At the r²SCAN level, orthorhombic Y2NiGe6 (space group Amm2) shows a photon-energy span of the hyperbolic band of 0.00 eV, a C* value in CIELAB colour space of 2, a perceptual lightness L* of 81, a red–green coordinate a* of 0.00, a yellowness (b*) of 2 and a minimum plasma energy over polarizations of 2.31 eV.
According to r²SCAN, tetragonal Ti2Mo3 (space group I4/mmm) (spin-orbit: if heavy) has a logarithmic average phonon frequency ω_log in r2SCAN, including any spin-orbit correction of 16.9 meV, a clean-limit London penetration depth (r2SCAN, with any spin-orbit correction) of 46 nm, a coherence length ξ of the defect-free superconductor from r2SCAN, with any correction for spin-orbit interaction of 18 nm, a r2SCAN pairing gap variation over the Fermi surface, with spin-orbit correction if any of 38 % and an electron–phonon coupling constant times mean square phonon energy (r2SCAN, including any spin–orbit correction) of 452 meV².
At the HSE06 level, Na2InAlTe4 (space group I-4) shows a theoretical direct band gap of 2.57 eV, a density of 3.98 g/cc and a formation energy with respect to competing phases of 0 meV per atom.
At the r²SCAN+rVV10 level, tetragonal Tl2MnSnSe4 (space group I-42m) shows a shear modulus of elasticity of 16 GPa and a Young's modulus E of 41 GPa.